First-principles data

AgZnInTe3 in Cm | r2SCAN+rVV10 | shear elastic modulus: 16 GPa | Young's modulus E: 44 GPa
Pt7Cu5 in C2/m | r2SCAN+rVV10 | shear elastic modulus: 82 GPa | Young's modulus E: 221 GPa
V6AuGa in Pm-3 | r²SCAN | shear elastic modulus: 79 GPa | Young's modulus E: 202 GPa
BaSr8Ca4 in I4/m | GGA-PBEsol | shear elastic modulus: 7 GPa | Young's modulus E: 17 GPa
Rb2CuBr5 in I4mm | r2SCAN+rVV10 | shear elastic modulus: 5 GPa | Young's modulus E: 15 GPa
FeGa3 in P42/mnm | r²SCAN | shear elastic modulus: 75 GPa | Young's modulus E: 186 GPa
Ba3Sc2O7 in I4/mmm | r²SCAN | shear elastic modulus: 46 GPa | Young's modulus E: 121 GPa
SrZnBi2 in I4/mmm | GGA-PBEsol | shear elastic modulus: 19 GPa | Young's modulus E: 48 GPa
TaNbO2N2 in P2_1 | r²SCAN | shear elastic modulus: 133 GPa | Young's modulus E: 343 GPa
Ni2Te3O8 in C2/c | r2SCAN+U | shear elastic modulus: 38 GPa | Young's modulus E: 94 GPa
Ti4Al3 in P6/mmm | r²SCAN | shear elastic modulus: 102 GPa | Young's modulus E: 241 GPa
TeSO5 in P-1 | r²SCAN | shear elastic modulus: 23 GPa | Young's modulus E: 58 GPa
HgZnSeS in R3m | r2SCAN+rVV10 | shear elastic modulus: 20 GPa | Young's modulus E: 54 GPa
WNiB2 in Amm2 | r²SCAN | shear elastic modulus: 145 GPa | Young's modulus E: 376 GPa
Heusler CeCu2In | r²SCAN | shear elastic modulus: 38 GPa | Young's modulus E: 98 GPa
alpha-spodumene (LiAlSi2O6) | r²SCAN | shear elastic modulus: 85 GPa | Young's modulus E: 215 GPa [measured: shear modulus 72 GPa (spodumene, single crystal, 298 K, isotropic aggregate value); LiAlSi2O6 (keatite type, P41212): Young's modulus 118 GPa (ceramic)]